{"compound": "MnCo7", "space_group": "P4/mmm, tetragonal", "system": "+3% biaxial strain in the (001) plane", "method": "LDA", "DOS within ~0.2 eV of E_F [states/eV per atom]": 1.515, "degree of spin polarisation around E_F [%]": -54.74, "maximum local spin moment [μ_B]": 2.432}
{"compound": "tetragonal La2CoO4", "space_group": "I4/mmm, tetragonal", "system": "+1% uniaxial strain along [100]", "method": "GGA-PBE", "c [Å]": 12.81, "theoretical density [g/cc]": 7.027, "mean nearest-neighbour (NN) spacing [Å]": 2.149, "distance from oxygen to the closest atom in its first coordination shell [Å]": 1.908, "maximum distance from O to its first-shell neighbors [Å]": 2.331}
{"compound": "YSc3In3N7", "space_group": "R3m, rhombohedral", "method": "BLYP", "orientationally averaged effective hole mass (harmonic average) [mₑ]": 0.437}
{"compound": "Si2GeN4", "space_group": "P21/m", "system": "-1% uniaxial strain along [010]", "method": "GGA-PBEsol", "cell volume per atom [Å3/atom]": 11.0}